Simulation summary

Calculations on the (001) surface of W2Cr (space group Cmcm) (6.5 Å film) with MACE-MPA-0 (machine-learned potential) yield a surface energy of 3.0 J/m2.

Calculations on In₅NAsP₂Sb (space group Pm, No. 6) with r2SCAN (remark: doubtful: it includes the strain energy of another functional's geometry) yield a formation energy of -0.1 eV/atom.

Calculations on a neutral Cu-site vacancy (site 1 of 2) in Ti₂RhPtCu₂Al₂ (space group P4̄m2, No. 115) (calculated in a cell of 32 atoms) with vdW-DF-cx yield a density of states within about 0.4 eV of the Fermi level of 0.597 states/eV per atom.

Calculations on Li substituting for Cu in Pt₄Cu₂Al₉ (space group P1̄, No. 2) (substituted fraction x = 1/4) with PBEsol yield a density of states within about 0.4 eV of the Fermi level of 0.226 states/eV per atom.

With PBEsol, we obtain for the (101) surface of Nb3B2 (space group P4/mbm) (5.8 Å film) a work function of 3.8 eV. When Nb3B2 (P4/mbm) is measured, the work function is 3.3 eV (thermionic emission).

Calculations on Ti2NiAu (space group P4mm) with HSE06 (remark: doubtful: it includes the strain energy of another functional's geometry) yield a formation energy of -0.4 eV/atom.

Calculations on HfZr₄N (space group P1̄, No. 2) with PBEsol (remark: doubtful: it relaxed to a cell whose proportions differ from the given one's by over 8%) yield a calculated band gap of 0.0 eV.

With HSE12s, we obtain for the (100) surface of YZnRhGe₂ (space group I4̄m2, No. 119) (film thickness 4.0 Å) a work function of 4.0 eV.

Calculations on Sr₄GaBi (space group C2/c, No. 15) with r2SCAN yield a lattice constant a of 10.44 Å, a lattice constant b of 14.96 Å and a lattice constant c of 7.314 Å.

Calculations on SrCuNiP2 (space group I-4m2) with mBEEF yield a density of states within about 0.4 eV of the Fermi level of 0.319 states/eV per atom.

Calculations on MgCu₂SnTe₄ (space group P4̄2m, No. 111) with rMS-RPBEl yield a formation energy of -0.3 eV/atom.

With r2SCAN, we obtain for Cr4Fe8Al3Ga (space group P-43m) a volume of 13 Å³/atom.

With r2SCAN, we obtain for Cl substituting for I (site 2 of 3) in La6Ge3I5 (space group P-1) (1 in 10) a lattice constant a of 4.453 Å, a lattice constant b of 10.01 Å, a lattice constant c of 12.16 Å, a mean distance from the doped site to its 3 nearest neighbours of 2.955 Å and a change in volume per atom of -0.454 %.

Calculations on PbGe₃Sn₈S₈Te₂Se₂ (space group Cm, No. 8) with HSE06 yield a calculated band gap of 1.2 eV.

Calculations on the (100) surface of MgRu₂Ge₂ (space group I4/mmm, No. 139) (film thickness 4.2 Å) with HSE06 (remark: doubtful) yield a density of states within about 0.2 eV of the Fermi level of 0.826 states/eV per atom.

With PBEsol, we obtain for Hf2ZrRhAu2Al3 (space group Amm2) a lowest optical phonon at the zone centre (negative if imaginary) of 95.79 cm⁻¹.